Relaxed structures from a DFT study of interstitial N in BN (F-43m)

They can include metastable forms and reference structures, such as a clean host or a free molecule. Learned potentials proposed many of the starting structures, and made any amorphous part.

A periodic cell (B108N109, charge -1), relaxed in HSE06:
217
Lattice="0 10.8294 0 -10.8294 0 0 0 0 10.8294" pbc="T T T"
B -3.614 0 0
B -1.8 1.805 0
B -9.051 2.025 0.026
B -3.607 3.612 0.001
B -7.202 3.66 0.017
B -0.039 3.661 0
B -9.03 5.425 0.006
B -5.399 5.427 0.005
B -1.818 5.423 0.001
B -7.213 7.21 0.006
B -3.597 7.212 0.001
B -0.015 7.207 0.005
B -9.042 8.974 0.017
B -5.375 8.973 0
B -1.807 9.022 0.001
B -7.193 10.61 0.026
N -9.895 0.921 0.871
N -6.349 0.884 0.87
N -2.707 0.902 0.901
N -4.515 2.708 0.903
N -0.909 2.716 0.904
N -9.942 4.542 0.918
N -6.303 4.542 0.917
N -2.709 4.512 0.908
N -8.122 6.317 0.913
N -4.499 6.317 0.911
N -0.916 6.317 0.911
N -9.942 8.093 0.917
N -6.302 8.092 0.918
N -2.706 8.123 0.908
N -4.506 9.918 0.904
N -0.899 9.927 0.903
N -8.129 2.822 0.978
N -8.115 9.813 0.978
B -1.8 0.001 1.801
B -10.816 1.806 1.791
B -7.239 1.814 1.785
B -3.614 1.804 1.801
B -5.413 3.612 1.807
B -1.807 3.608 1.808
B -9.025 3.661 1.844
B -7.214 5.427 1.82
B -3.607 5.412 1.81
B -0.009 5.423 1.814
B -9.03 7.207 1.82
B -5.406 7.212 1.814
B -1.808 7.222 1.809
B -7.219 8.974 1.844
B -3.607 9.027 1.808
B -0.002 9.022 1.807
B -9.005 10.821 1.785
B -5.428 10.828 1.791
N -8.122 0.902 2.701
N -4.518 0.901 2.702
N -0.897 0.904 2.702
N -9.929 2.716 2.714
N -6.317 2.708 2.704
N -2.709 2.705 2.709
N -8.122 4.542 2.737
N -4.508 4.511 2.712
N -0.908 4.512 2.713
N -9.935 6.317 2.72
N -6.309 6.317 2.721
N -2.707 6.317 2.712
N -8.122 8.092 2.737
N -4.507 8.122 2.713
N -0.907 8.123 2.712
N -9.927 9.927 2.704
N -6.315 9.918 2.714
N -2.706 9.929 2.709
B -10.826 0.001 3.605
B -7.22 0 3.605
B -3.612 0.002 3.608
B -9.024 1.805 3.605
B -5.418 1.804 3.605
B -1.803 1.803 3.608
B -7.219 3.612 3.612
B -3.609 3.606 3.611
B -0.003 3.608 3.612
B -9.026 5.423 3.623
B -5.41 5.412 3.613
B -1.807 5.414 3.612
B -7.218 7.212 3.623
B -3.608 7.221 3.612
B -0.005 7.222 3.613
B -9.025 9.022 3.612
B -5.411 9.027 3.612
B -1.806 9.028 3.611
N -9.926 0.902 4.512
N -6.318 0.902 4.512
N -2.707 0.902 4.512
N -8.122 2.707 4.512
N -4.511 2.705 4.511
N -0.904 2.705 4.514
N -9.933 4.512 4.514
N -6.312 4.511 4.511
N -2.707 4.51 4.512
N -8.122 6.317 4.512
N -4.508 6.317 4.512
N -0.907 6.317 4.512
N -9.933 8.123 4.511
N -6.312 8.123 4.514
N -2.707 8.124 4.512
N -8.122 9.927 4.512
N -4.511 9.929 4.514
N -0.904 9.929 4.511
B -9.024 0 5.419
B -5.418 0.001 5.419
B -1.803 0.002 5.417
B -10.826 1.804 5.419
B -7.22 1.805 5.419
B -3.612 1.803 5.417
B -9.025 3.612 5.412
B -5.411 3.608 5.412
B -1.806 3.606 5.414
B -7.218 5.423 5.402
B -3.608 5.414 5.413
B -0.005 5.412 5.412
B -9.026 7.212 5.402
B -5.41 7.222 5.412
B -1.807 7.221 5.413
B -7.219 9.022 5.412
B -3.609 9.028 5.414
B -0.003 9.027 5.412
N -8.122 0.902 6.324
N -4.518 0.904 6.323
N -0.897 0.901 6.323
N -9.927 2.708 6.32
N -6.315 2.716 6.311
N -2.706 2.705 6.316
N -8.122 4.542 6.288
N -4.507 4.512 6.312
N -0.907 4.511 6.313
N -9.935 6.317 6.304
N -6.309 6.317 6.304
N -2.707 6.317 6.313
N -8.123 8.092 6.287
N -4.508 8.123 6.313
N -0.908 8.122 6.312
N -9.929 9.918 6.311
N -6.317 9.927 6.32
N -2.709 9.929 6.316
B -3.614 0.001 7.223
B -9.005 1.814 7.239
B -5.428 1.806 7.233
B -1.8 1.804 7.223
B -3.607 3.608 7.216
B -0.002 3.612 7.218
B -7.219 3.661 7.18
B -9.03 5.427 7.204
B -5.406 5.423 7.211
B -1.808 5.412 7.215
B -7.214 7.207 7.204
B -3.607 7.222 7.215
B -0.009 7.212 7.21
B -9.025 8.973 7.18
B -5.413 9.022 7.218
B -1.807 9.027 7.216
B -10.816 10.828 7.233
B -7.239 10.821 7.239
N -8.115 2.821 8.047
N -8.129 9.812 8.047
N -2.707 0.902 8.123
N -4.506 2.716 8.12
N -0.899 2.708 8.122
N -9.942 4.542 8.108
N -6.302 4.542 8.107
N -2.706 4.511 8.117
N -8.122 6.317 8.112
N -4.499 6.317 8.114
N -0.916 6.317 8.114
N -9.942 8.092 8.107
N -6.303 8.093 8.107
N -2.709 8.123 8.117
N -4.515 9.927 8.122
N -0.909 9.918 8.12
N -9.895 0.884 8.154
N -6.349 0.921 8.154
B -1.8 0 9.025
B -10.81 1.814 9.044
B -3.614 1.805 9.025
B -7.194 2.025 8.999
B -1.807 3.612 9.024
B -9.042 3.66 9.007
B -5.375 3.661 9.024
B -7.214 5.425 9.018
B -3.597 5.423 9.023
B -0.015 5.427 9.019
B -9.03 7.21 9.018
B -5.399 7.207 9.019
B -1.818 7.212 9.023
B -7.202 8.974 9.007
B -3.607 9.022 9.023
B -0.039 8.974 9.024
B -9.05 10.61 8.998
B -5.434 10.821 9.044
N -8.121 0.25 9.926
N -4.519 0.902 9.927
N -0.896 0.902 9.927
N -8.122 1.555 9.928
N -2.707 2.707 9.927
N -10.002 2.822 9.934
N -6.242 2.821 9.92
N -8.122 4.539 9.927
N -4.483 4.542 9.927
N -0.932 4.542 9.927
N -9.937 6.317 9.927
N -6.307 6.317 9.927
N -2.707 6.317 9.927
N -8.122 8.096 9.927
N -4.483 8.092 9.927
N -0.932 8.092 9.927
N -10.002 9.813 9.92
N -6.242 9.812 9.934
N -2.707 9.927 9.927
B -5.434 1.814 10.81
B -10.81 10.821 10.81

A periodic cell (B108N109, net moment 1 μB), relaxed in HSE06:
217
Lattice="0 10.8294 0 -10.8294 0 0 0 0 10.8294" pbc="T T T"
B -3.606 0.001 -0.001
B -9.038 1.81 0.01
B -1.796 1.803 0.004
B -0.002 3.612 0.001
B -9.022 5.413 0.001
B -10.816 7.214 0.009
B -7.228 7.222 0.004
B -5.418 9.024 -0.001
B -1.784 9.042 0.001
B -7.24 10.812 0.001
B -0.016 0.09 0.219
B -9.007 8.935 0.22
N -6.327 0.899 0.897
N -2.709 0.904 0.908
N -8.12 2.709 0.902
N -4.515 2.706 0.898
N -0.904 2.717 0.912
N -9.927 4.512 0.903
N -6.314 4.511 0.899
N -2.71 4.514 0.899
N -8.12 6.307 0.912
N -4.509 6.318 0.898
N -0.904 6.316 0.902
N -6.315 8.12 0.908
N -2.697 8.125 0.897
N -4.512 9.927 0.899
N -9.927 0.988 1.013
N -9.927 8.037 1.012
N -8.079 9.916 0.989
N -0.945 9.938 0.989
B -5.414 0 1.803
B -1.834 0.006 1.847
B -7.217 1.808 1.806
B -3.613 1.809 1.802
B -9.022 3.616 1.809
B -5.413 3.61 1.801
B -1.811 3.615 1.804
B -7.213 5.41 1.804
B -3.611 5.415 1.801
B -0.002 5.409 1.809
B -5.411 7.216 1.802
B -1.807 7.217 1.806
B -7.19 9.019 1.847
B -3.61 9.025 1.803
B -9.01 0.02 1.86
B -0.002 1.854 1.859
B -9.022 7.171 1.859
B -0.014 9.005 1.86
N -8.109 0.915 2.732
N -4.515 0.905 2.703
N -0.914 0.918 2.732
N -9.926 2.737 2.736
N -6.313 2.71 2.704
N -2.713 2.712 2.706
N -8.116 4.511 2.707
N -4.512 4.512 2.704
N -0.909 4.514 2.707
N -9.927 6.287 2.736
N -6.311 6.313 2.706
N -2.711 6.315 2.704
N -8.11 8.107 2.732
N -4.509 8.119 2.703
N -0.915 8.11 2.732
N -9.927 9.927 2.731
N -6.297 9.926 2.726
N -2.727 9.928 2.726
B -7.205 0.005 3.62
B -3.62 0.002 3.613
B -0.006 0.007 3.62
B -9.019 1.821 3.622
B -5.411 1.809 3.606
B -1.815 1.814 3.617
B -7.213 3.612 3.607
B -3.612 3.612 3.608
B -0.002 3.624 3.618
B -9.022 5.401 3.618
B -5.412 5.413 3.608
B -1.811 5.412 3.607
B -7.209 7.211 3.617
B -3.613 7.216 3.606
B -0.005 7.204 3.622
B -9.018 9.018 3.62
B -5.404 9.023 3.613
B -1.819 9.02 3.62
N -9.927 0.912 4.511
N -6.305 0.908 4.512
N -2.719 0.908 4.51
N -8.114 2.718 4.511
N -4.512 2.71 4.511
N -0.91 2.718 4.511
N -9.927 4.512 4.511
N -6.312 4.512 4.511
N -2.712 4.512 4.511
N -8.114 6.306 4.511
N -4.512 6.315 4.511
N -0.91 6.306 4.511
N -9.927 8.113 4.511
N -6.305 8.116 4.511
N -2.719 8.116 4.511
N -8.113 9.927 4.511
N -4.512 9.927 4.511
N -0.911 9.927 4.511
B -9.018 0.007 5.401
B -5.404 0.002 5.408
B -1.819 0.005 5.402
B -7.209 1.814 5.405
B -3.613 1.809 5.416
B -0.005 1.821 5.4
B -9.022 3.624 5.404
B -5.412 3.612 5.414
B -1.811 3.612 5.415
B -7.213 5.412 5.415
B -3.612 5.413 5.414
B -0.002 5.401 5.404
B -9.019 7.204 5.4
B -5.411 7.216 5.416
B -1.815 7.211 5.405
B -7.205 9.02 5.402
B -3.62 9.023 5.408
B -0.006 9.018 5.401
N -8.11 0.918 6.29
N -4.509 0.905 6.319
N -0.915 0.915 6.29
N -9.927 2.737 6.286
N -6.311 2.712 6.316
N -2.711 2.71 6.318
N -8.116 4.514 6.315
N -4.512 4.512 6.318
N -0.909 4.511 6.315
N -9.926 6.287 6.286
N -6.313 6.315 6.318
N -2.713 6.313 6.316
N -8.109 8.11 6.29
N -4.515 8.119 6.319
N -0.914 8.107 6.29
N -9.927 9.927 6.291
N -6.297 9.928 6.296
N -2.727 9.926 6.296
B -7.19 0.006 7.175
B -3.61 0 7.218
B -0.014 0.02 7.162
B -5.411 1.809 7.219
B -1.807 1.808 7.216
B -9.022 1.854 7.163
B -7.213 3.615 7.217
B -3.611 3.61 7.221
B -0.002 3.616 7.212
B -9.022 5.409 7.212
B -5.413 5.415 7.221
B -1.811 5.41 7.217
B -7.217 7.217 7.216
B -3.613 7.216 7.219
B -0.002 7.171 7.162
B -9.01 9.005 7.162
B -5.414 9.025 7.218
B -1.834 9.019 7.175
N -9.927 0.988 8.01
N -9.927 8.037 8.01
N -8.079 9.938 8.033
N -0.945 9.916 8.033
N -6.315 0.904 8.114
N -2.697 0.899 8.125
N -8.12 2.717 8.11
N -4.509 2.706 8.124
N -0.904 2.709 8.12
N -9.927 4.512 8.119
N -6.314 4.514 8.123
N -2.71 4.511 8.123
N -8.12 6.316 8.12
N -4.515 6.318 8.124
N -0.905 6.307 8.11
N -6.327 8.125 8.125
N -2.709 8.12 8.114
N -4.512 9.927 8.123
B -9.008 0.09 8.802
B -0.017 8.935 8.802
B -5.418 0.001 9.023
B -10.816 1.81 9.012
B -7.228 1.803 9.017
B -3.605 1.801 9.025
B -9.022 3.612 9.021
B -5.414 3.608 9.023
B -1.805 3.609 9.023
B -7.219 5.416 9.023
B -3.61 5.417 9.023
B -0.002 5.413 9.021
B -9.038 7.214 9.012
B -5.419 7.224 9.025
B -1.796 7.222 9.017
B -7.24 9.042 9.021
B -3.606 9.024 9.023
B -1.784 10.812 9.021
N -9.927 9.927 9.294
N -8.163 0.882 9.905
N -4.512 0.9 9.926
N -0.861 0.882 9.946
N -9.927 2.71 9.926
N -6.322 2.702 9.923
N -2.702 2.702 9.928
N -8.121 4.512 9.926
N -4.512 4.512 9.926
N -0.903 4.512 9.926
N -9.927 6.315 9.926
N -6.322 6.322 9.928
N -2.702 6.322 9.923
N -8.163 8.143 9.946
N -4.512 8.125 9.926
N -0.861 8.143 9.905
N -6.33 9.927 9.926
N -2.695 9.927 9.926
N -9.926 9.927 10.557
B -5.419 1.801 10.826
B -7.219 3.609 10.828
B -3.61 3.608 10.828
B -5.414 5.417 10.828
B -1.805 5.416 10.828
B -3.605 7.224 10.826

A periodic cell (B108N109, charge -1), relaxed in HSE06:
217
Lattice="0 10.8294 0 -10.8294 0 0 0 0 10.8294" pbc="T T T"
B -7.44 0.026 0.024
B -3.559 0.018 0.016
B -0.01 0.006 0.005
B -9.076 1.844 -0.001
B -1.792 1.82 0.004
B -3.607 3.612 0
B -0.008 3.623 0
B -9.027 5.413 0
B -1.797 5.402 0
B -3.558 7.181 -0.001
B -0.012 7.205 0.004
B -9.075 9.007 0.016
B -5.195 8.998 0.025
B -1.795 9.019 0.005
N -9.957 0.918 0.916
N -6.336 0.871 0.869
N -2.678 0.917 0.916
N -8.131 2.714 0.903
N -4.512 2.704 0.901
N -0.902 2.721 0.909
N -9.926 4.514 0.907
N -6.317 4.512 0.9
N -2.708 4.511 0.907
N -8.122 6.32 0.901
N -4.503 6.311 0.903
N -0.903 6.304 0.909
N -9.956 8.108 0.916
N -2.677 8.107 0.916
N -6.299 8.154 0.869
N -0.902 9.927 0.911
N -8.236 9.934 0.976
N -4.398 9.92 0.976
B -9.076 0.001 1.843
B -1.792 0.006 1.819
B -7.221 1.792 1.79
B -3.607 1.807 1.805
B -0.008 1.814 1.813
B -9.022 3.613 1.807
B -5.415 3.606 1.8
B -1.807 3.613 1.808
B -10.827 5.412 1.808
B -7.219 5.419 1.8
B -3.612 5.413 1.807
B -9.027 7.218 1.805
B -5.413 7.233 1.79
B -1.797 7.211 1.812
B -7.228 9.044 1.784
B -3.558 9.024 1.843
B -0.012 9.02 1.819
B -5.406 10.81 1.784
N -8.131 0.905 2.712
N -4.512 0.903 2.703
N -0.902 0.911 2.719
N -9.927 2.713 2.711
N -6.319 2.702 2.701
N -2.709 2.712 2.71
N -8.12 4.514 2.708
N -4.515 4.511 2.708
N -0.902 4.512 2.71
N -9.926 6.313 2.71
N -6.315 6.323 2.701
N -2.708 6.312 2.711
N -8.122 8.122 2.703
N -4.503 8.12 2.712
N -0.903 8.114 2.719
N -9.957 9.928 2.736
N -6.317 9.927 2.699
N -2.678 9.927 2.736
B -7.22 0 3.604
B -3.607 0.001 3.611
B -0.008 0.002 3.621
B -9.022 1.809 3.611
B -5.415 1.802 3.604
B -1.807 1.81 3.611
B -10.828 3.612 3.61
B -7.218 3.608 3.606
B -3.613 3.611 3.609
B -9.021 5.414 3.609
B -5.416 5.417 3.606
B -1.806 5.413 3.61
B -10.827 7.215 3.611
B -7.219 7.223 3.604
B -3.612 7.216 3.611
B -9.027 9.024 3.611
B -5.414 9.025 3.604
B -1.797 9.023 3.621
N -9.926 0.908 4.513
N -6.317 0.902 4.511
N -2.708 0.908 4.509
N -8.12 2.709 4.513
N -4.515 2.709 4.509
N -0.902 2.712 4.511
N -9.925 4.512 4.511
N -6.317 4.512 4.511
N -2.71 4.512 4.511
N -8.12 6.316 4.509
N -4.515 6.316 4.513
N -0.902 6.313 4.511
N -9.926 8.117 4.509
N -6.317 8.123 4.511
N -2.708 8.117 4.513
N -8.122 9.927 4.511
N -4.512 9.927 4.511
N -0.902 9.927 4.511
B -9.027 0.001 5.411
B -5.414 0 5.418
B -1.797 0.002 5.4
B -10.827 1.81 5.41
B -7.219 1.802 5.418
B -3.612 1.809 5.411
B -9.021 3.611 5.412
B -5.416 3.608 5.415
B -1.806 3.612 5.411
B -10.828 5.413 5.411
B -7.218 5.417 5.415
B -3.613 5.414 5.412
B -9.022 7.216 5.411
B -5.415 7.223 5.418
B -1.807 7.215 5.41
B -7.22 9.025 5.418
B -3.607 9.024 5.411
B -0.008 9.023 5.4
N -8.122 0.903 6.319
N -4.503 0.905 6.309
N -0.903 0.911 6.303
N -9.926 2.712 6.311
N -6.315 2.702 6.321
N -2.708 2.713 6.31
N -8.12 4.511 6.314
N -4.515 4.514 6.314
N -0.902 4.512 6.311
N -9.927 6.312 6.31
N -6.319 6.323 6.321
N -2.709 6.313 6.312
N -8.131 8.12 6.309
N -4.512 8.122 6.319
N -0.902 8.114 6.303
N -9.957 9.927 6.286
N -6.317 9.927 6.322
N -2.678 9.928 6.286
B -3.559 0.001 7.179
B -0.012 0.006 7.203
B -9.027 1.807 7.216
B -5.413 1.792 7.232
B -1.797 1.814 7.209
B -10.827 3.613 7.213
B -7.219 3.606 7.222
B -3.612 3.613 7.215
B -9.022 5.413 7.215
B -5.415 5.419 7.222
B -1.807 5.412 7.214
B -7.221 7.234 7.232
B -3.607 7.218 7.216
B -0.008 7.211 7.209
B -9.076 9.024 7.179
B -5.406 9.044 7.238
B -1.792 9.019 7.203
B -7.228 10.81 7.238
N -8.237 9.92 8.046
N -4.398 9.935 8.046
N -9.956 0.917 8.106
N -2.677 0.918 8.106
N -8.122 2.704 8.12
N -4.503 2.714 8.119
N -0.903 2.721 8.113
N -9.926 4.511 8.115
N -6.317 4.512 8.122
N -2.708 4.514 8.115
N -8.131 6.311 8.119
N -4.512 6.321 8.12
N -0.902 6.304 8.113
N -9.957 8.107 8.106
N -2.678 8.108 8.106
N -0.902 9.927 8.11
N -6.299 0.871 8.153
N -6.336 8.154 8.153
B -9.075 0.018 9.006
B -5.194 0.026 8.997
B -1.795 0.006 9.017
B -7.228 1.785 9.042
B -3.559 1.844 9.023
B -0.012 1.82 9.018
B -9.027 3.612 9.022
B -5.414 3.606 9.023
B -1.797 3.623 9.022
B -7.22 5.419 9.023
B -3.607 5.413 9.022
B -0.008 5.402 9.022
B -9.076 7.181 9.023
B -5.406 7.24 9.042
B -1.792 7.205 9.018
B -7.44 8.999 8.997
B -3.559 9.007 9.006
B -0.01 9.019 9.017
N -0.902 0.913 9.926
N -8.237 0.978 9.933
N -4.398 0.978 9.918
N -9.957 2.737 9.926
N -6.317 2.701 9.926
N -2.678 2.737 9.925
N -8.122 4.512 9.926
N -4.512 4.512 9.926
N -0.902 4.512 9.926
N -9.957 6.288 9.925
N -6.317 6.324 9.926
N -2.678 6.288 9.926
N -8.236 8.047 9.918
N -4.398 8.047 9.933
N -0.902 8.112 9.926
N -9.953 9.927 9.926
N -6.97 9.928 9.925
N -5.665 9.927 9.926
N -2.681 9.927 9.926
B -5.406 1.786 10.809
B -7.22 3.606 10.828
B -5.414 5.419 10.828
B -7.228 7.24 10.808
